Computed values

tetragonal MgVPd14 (#123), Va_Pd^× (site 5 of 5), relative to the pure elements, supercell of 32 atoms / GGA-PBEsol / formation energy E_f 1.58 eV
tetragonal MoCo8 (#139), Mo_Co^× (next to 10 Co and 2 Mo), Co-rich limit, 27-atom supercell / MACE-MPA-0 (machine-learned potential) / formation energy E_f 0.01 eV
tetragonal SrAg2S2 (#141), Va_Sr^×, relative to the pure elements, supercell of 30 atoms / HSE (remark: doubtful: it includes the strain energy of another functional's geometry) / formation energy E_f 7.37 eV
tetragonal Ti2MoBi (#123), Ti_Mo^×, relative to the pure elements, supercell of 32 atoms / DFT-LDA (remark: doubtful: it includes the strain energy of another functional's geometry) / formation energy E_f -0.34 eV
cubic InCr4CoSe8 (#216), Cu_i^×, relative to the pure elements, supercell of 28 atoms / GGA-PBEsol / formation energy E_f 0.91 eV
orthorhombic ordered Sc3.5Ga1.5N (#65), Ga_i^×, relative to the pure elements, supercell of 24 atoms / r2SCAN+SOC / formation energy E_f 1.09 eV
monoclinic ordered Cs1.5Rb0.5AuP (#6), Va_P^× (6-fold site), relative to the pure elements, supercell of 32 atoms / r²SCAN / formation energy E_f 2.91 eV
La2NTe (Cccm), neutral N vacancy, 32-atom cell, from the pure elements / GGA-PBEsol / formation energy E_f 3.29 eV
BaPbHf2O6 (Amm2), neutral O vacancy (2-fold site), 30-atom cell, from the pure elements / HSE / formation energy E_f 5.23 eV
BaGa2Ge2 (Cmcm), neutral Ge interstitial, 30-atom cell, from the pure elements / OFR2 (remark: doubtful: it includes the strain energy of another functional's geometry) / formation energy E_f 1.71 eV
monoclinic In2Al5As5Sb2 (#8), In_Al^× (site 2 of 5), relative to the pure elements, supercell of 42 atoms / HSE (remark: doubtful: it includes the strain energy of another functional's geometry) / formation energy E_f 0.50 eV
monoclinic Sr3Pd7In2 (#12), Va_In^×, relative to the pure elements, supercell of 36 atoms / MACE-MPA-0 (machine-learned potential) / formation energy E_f 1.24 eV
AsS2, Va_S^× (next to 2 As) in a sheet, S-rich limit, 30-atom supercell / vdW-DF2 (remark: doubtful: it includes the strain energy of another functional's geometry) / formation energy E_f 0.64 eV
Mg2Cd3Zn3S8 (Pm), neutral Zn-on-Cd antisite (site 1 of 3), 32-atom cell, from the pure elements / r²SCAN / formation energy E_f -0.29 eV
tetragonal Ca2Zn3Ga4Si (#115), Va_Zn^× (5-fold site), relative to the pure elements, supercell of 30 atoms / PET-MAD-S 1.6 (machine-learned potential) / formation energy E_f 0.96 eV
Ca2Pt3NiSi4 (P-4m2), neutral Si vacancy (site 3 of 3), 30-atom cell, from the pure elements / GGA-PBEsol / formation energy E_f 2.57 eV
triclinic V8GaC4 (#2), Va_C^× (site 1 of 2), relative to the pure elements, supercell of 26 atoms / r²SCAN / formation energy E_f 2.52 eV
Sr4SnO6 (R-3c), neutral H interstitial, 44-atom cell, from the pure elements / HSE (remark: doubtful: it includes the strain energy of another functional's geometry) / formation energy E_f 2.21 eV
trigonal Cd2OS (#156), Va_Cd^× (next to 3 O and 1 S), relative to the pure elements, supercell of 36 atoms / GGA-PBEsol (remark: doubtful) / formation energy E_f 3.42 eV
monoclinic Mg2TeO5 (#15), Va_Te^×, relative to the pure elements, supercell of 48 atoms / HSE / formation energy E_f 13.33 eV
rhombohedral Fe3NiSi4 (#146), Ni_Fe^×, relative to the pure elements, supercell of 32 atoms / GGA-PBEsol / formation energy E_f -0.05 eV
trigonal TiPdTe4 (#164), Te_Pd^×, relative to the pure elements, supercell of 24 atoms / PET-OMat-S (machine-learned potential) (remark: doubtful: it includes the strain energy of another functional's geometry) / formation energy E_f 1.72 eV
Zr3Se4Te2, Va_Se^× (site 2 of 2) in a sheet, relative to the pure elements, supercell of 27 atoms / r2SCAN+D3(BJ)-ATM+SOC (remark: doubtful: it includes the strain energy of another functional's geometry) / formation energy E_f 3.37 eV
ZrCd3 (Pm-3m), neutral Cd vacancy, 32-atom cell, Cd-rich / DFT-LDA (remark: doubtful: it includes the strain energy of another functional's geometry) / formation energy E_f 2.08 eV